| compound | system | method | remark | segregation energy from the same sort of site in bulk CoSi$_2$ (negative if bound) at the most stable site [eV] |
|---|---|---|---|---|
| Σ9 (221)[1-10] symmetric tilt grain boundary in fluorite CoSi$_2$ with Al at the Si site | boundary loaded with 0.79 solute atoms per nm² | GGA-PBEsol | not checked against measurements | -0.36 |